Calculated properties

When Mo substituting for Si at the coincidence interface of tetragonal MoSi2(110) with bcc Ta(110) (one antisite defect in every 1.06 nm², 3:7 surface cells coincident, 24.7° twist, Ta lattice strained by 1.4% and -3.1%) is calculated with r2SCAN (remark: not checked against measurements; an idealized interface, with no sites tried inside the Ta; the conductor would break within itself first), the free-surface segregation energy from a substitutional site in bulk MoSi2 (negative if bound) (antisite atom on the Ta fracture surface) is -1.31 eV.
We ran r2SCAN on Mo substituting for Si at the coincidence interface of tetragonal MoSi$_{2}$(110) with Ti-terminated TiN(111) (1 antisite/0.71 nm², 4:9 surface-cell match, twist angle 0.1°, strain in TiN of 0.9% and 0.6%) (remark: not checked against measurements; an idealized interface, with no sites tried inside the TiN; the conductor would break within itself first) and found that its free-surface segregation energy of an antisite atom from a substitutional site in bulk MoSi$_{2}$ to the MoSi$_{2}$ fracture surface (negative if bound) is -3.04 eV.
We ran r2SCAN on S substituting for Si at the coincidence interface of tetragonal MoSi2(110) with Ru(0001) (one impurity atom per 1.24 nm², near-coincidence match of 7:19 surface cells, in-plane rotation 4.2°, misfit accommodated by straining the ruthenium 1.6% and 1.3%) (remark: not checked against measurements; an idealized interface, with no sites tried inside the Ru; the conductor would break within itself first) and found that its E$_{seg}$,FS (substitutional site in bulk MoSi$_{2}$, solute on the MoSi$_{2}$ fracture surface, negative if favourable) is -2.79 eV.
We ran r2SCAN on P substituting for Si at the coincidence interface of tetragonal MoSi2(110) with Si-terminated 3C-SiC(111) (one solute atom per 0.71 nm², matched at 4:9 surface cells, rotated by 0.1°, SiC strained by -2% and -2.3%) (remark: not checked against measurements; an idealized interface, with no sites tried inside the SiC; includes a transfer of charge that parted faces wouldn't have) and found that its ΔE$_{seg}$ (substitutional site in bulk MoSi$_{2}$ → SiC fracture surface, < 0 if bound) is -1.43 eV.